Computed values

O$_6$Pb$_2$TiZr in R3m, #160, Re$_{\mathrm{Ti}}$, Δμ$_i$ = 0 for all elements, relative to the elemental phases; r²SCAN with HSE06 band edges (remark: not checked against measurements); defect formation enthalpy with the Fermi energy at midgap 5.15 eV; preferred defect charge q with the electron chemical potential at mid-gap 2 e
bare GaAs(111)B surface in its (2×2) phase, reaction As4(g) → As4* (adsorption of a growth species), in-plane supercell area 1.66 nm²; RPBE//r²SCAN+rVV10 (remark: not checked against measurements); adsorption energy (negative values indicate binding) 0.27 eV
a Si dangling bond (backed by one Ge, one O and one Si) near the interface of HfO2/SiO2 on Si0.75Ge0.25(001) strained to Si, 0.6 Å into the Si0.75Ge0.25 from interface 1, the upper (001) face of Si0.75Ge0.25 against SiO2, total charge 0, reaction: Si-H + H2S → Si-SH + H2; HISS (remark: one path at one site in one model; an end point may not be fully relaxed; the products have a lower arrangement; not checked against measurements); E$_{FS}$ relative to isolated neutral passivated site + H$_2$S(g) 0.38 eV
elementary step SiCl$_2$N(C(CH$_3$)(NCH$_3$))(CH$_3$)* → Cl* + SiClN(C(CH$_3$)(NCH$_3$))(CH$_3$)* on Ni/Si-terminated NiSi(010), axis setting b < a < c; optB88-vdW//rev-vdW-DF2 (remark: the same calculation in rev-vdW-DF2 missed its lab check); E$_{TS}$ − E$_{IS}$, with the adsorbed reactant as initial state 0.13 eV
densified amorphous SiO2, reaction Si-O + H2 → Si-H + H-O of one molecule with one Si-O bond, at one 1.65 Å bond picked for a low product, with the attacked Si bonded to 4 O, and the leaving O to 2 Si at an angle of 124° to the bond; r²SCAN+rVV10 (remark: barely checked against measurements; the glass is a bond-switching model; probably about 0.2 eV too low, to judge by coupled cluster on molecules); TS energy (relative to the isolated molecule and bare glass) 2.15 eV; energy barrier relative to the most stable pre-reaction complex at the bond 1.97 eV
Te-doped AlAs (F-43m, 6.8×10²⁰ cm⁻³, 3.12% of As sites substituted), without spin-orbit coupling, periodic arrangement of neutral dopant atoms, undoped bulk r2SCAN cell dimensions; r²SCAN (remark: the same calculation in HSE06 missed its lab check); theoretical E$_g$(charged) − E$_g$(neutral) for the undoped host with as many extra electrons in jellium -0.010 eV; optical effective mass of the undoped host with the same number of electrons added in a jellium background 0.408 m0; unscreened plasma energy ħω_p of the undoped host at the same electron density in jellium 1.52 eV
product complex of the gas-phase protolysis Hf(N(CH3)2)3Cp + HCl → Hf(N(CH3)2)2CpCl + HN(CH3)2, total electron spin 0; PW6B95-D3(BJ)//ωB97X-D3(BJ) (remark: not checked against measurements); enthalpy minus the summed enthalpies of the isolated reactants, all at 298 K -156.7 kJ mol⁻¹
tin on the gallium site with added fluorine near the interface of a-Al$_2$O$_3$ on a-InGaZnO$_4$, 6.9 Å deep in a-InGaZnO$_4$, measured from interface 1; HSE06 (remark: one site in one model; includes a wider rearrangement of the stack; not checked against measurements); binding energy (positive if bound) relative to interstitial F 6.3 Å into the amorphous InGaZnO$_4$, Fermi level at the VBM of amorphous InGaZnO$_4$ 0.23 eV; F dissociation energy to interstitial F 6.3 Å into a-InGaZnO$_4$, E$_F$ at mid-gap of a-InGaZnO$_4$ 0.23 eV
H$_2$(ads) → 2 H(ads) on Al/Ni-terminated NiAl(110), N(CH$_3$)$_2$ precoverage 4.3 nm⁻², slab cell with a surface area of 0.94 nm²; harmonic transition-state theory on RPBE//rev-vdW-DF2 (remark: the barrier may be far too high, as the path may not begin at the reactant's lowest pose; any barrier to entering the layer is left out); log10 of the unblocked reaction probability per gas-surface encounter at 300 °C (no blocking by the layer) -7.0
SnO2 (P42/mnm) with Se on 1.04% of the O sites (5.7×10²⁰ cm⁻³), periodic array of neutral dopants, at the undoped r2SCAN lattice, site symmetry m, no spin-orbit coupling; LAK on r²SCAN geometries (remark: not checked against measurements; another form is close in energy, and other methods may prefer it); conduction-band velocity normalised to the undoped value, after correction for supercell folding, at the energy to which one electron per dopant would fill the band 0.99; unfolded conduction-band spectral weight at the Fermi level expected for one electron per dopant 98 %; Se contribution to the conduction band at the energy reached by filling it with one electron per dopant 0.8 %; host CB weight on the substitution site before doping (at E$_F$ for one electron per dopant) 0.4 %
an O vacancy in amorphous In-W oxide (In:W = 14:1), mean over 3 sites with 2 In around the O site; HSE06 (remark: a learned potential made the glass; probably too shallow; leaves out levels buried in the valence band; some of its traps are shallow in r2SCAN, and may ionise in a larger cell); filled KS defect level referenced to the conduction-band minimum, charge 0 -0.79 eV
amorphous InGaZnO_x (In/Ga/Zn molar ratio 1/2/1), O atom (bonded to 2 Ga and 2 Zn; 3.13 Å from the defect) at interstitial H (charge -1; as a hydroxyl; nearest metals Zn at 2.3 Å, Zn at 2.4 Å, Zn at 2.6 Å, Ga at 2.8 Å and Ga at 3.5 Å); r²SCAN (remark: not checked against measurements; a learned potential made the glass; metals trap two of the electrons, and in HSE06 such forms are almost never as stable as charge +1; includes a lasting rearrangement of the glass; without the cell's charged background, about 0.2 eV higher per unit of positive charge; with the core hole its sign may differ); ΔE$_B$(O 1s, initial state) with respect to the pristine-film O average 0.60 eV; ΔE$_B$(O 1s, initial state) with respect to the same site in the defect-free cell -0.24 eV
GaN in P63mc, Cd on Ga's site at the threading mixed (a+c) dislocation, Burgers vector 1/3⟨11-23⟩, line along [0001], glide plane (1-100), lowest core structure found, one defect per 10.4 Å of line; HSE06 on r²SCAN geometries (remark: the same calculation in r2SCAN missed its lab check in Si; may not be converged with the cell's size); segregation energy to the dislocation for charge state -1, sign chosen so that positive means attraction 1.84 eV; segregation energy to the dislocation for charge state 0, sign chosen so that positive means attraction 2.83 eV
rutile O$_2$Ti, Ru$_{\mathrm{Ti}}$, charge +2, spin 1, about C2 symmetry, nucleus: O with 1 Ru at 1.80 Å and 2 Ti at 2.13 Å, 1.8 Å from the atom with the most spin; r²SCAN on HSE06 geometries; quadrupolar coupling constant χ of oxygen-17 -3.48 MHz; ∫(ρ↑ − ρ↓) dV over the atom's Voronoi cell 0.114 electrons
Si$_2$Ti in Cmcm, #63, Ge$_{\mathrm{Ti}}$; r²SCAN (remark: not checked against measurements); solution energy of Ge relative to bulk Ge and bulk Ti 5.32 eV
hydrolysis of the Si–O bond in SiF$_3$-OSn(OH)$_3$ (tin silicate cluster model) by water in aqueous solution, associative mechanism, in pure water, 3 extra water molecules treated explicitly; ωB97M-V/C-PCM//B3LYP-D4 (remark: this method missed its lab check; the change with temperature is unreliable; the metal has fewer neighbors than in many solids, so may react far more easily than its film; the metal may hold too few waters; forms with a further bridge, which can be much lower, were left out); log10 of the reaction rate per bond in 1/s from the Eyring equation for pure water at 80 °C 5.5; log10 of the reaction rate per bond in 1/s from the Eyring equation for pure water at 160 °C 6.5